Formula & Symmetry & Case & Method & Result \\
\hline
Nb4AlTe8 & F-43m & (001) surface, 5.6 Å film & GGA-PBE & specific surface energy 0.27 J m-2 \\
Ga3Al2BAsSb5 & Cm & - & LDA & avg. distance from Al to its 4 NNs 2.589 Å; avg. distance from B to its 4 NNs 2.351 Å \\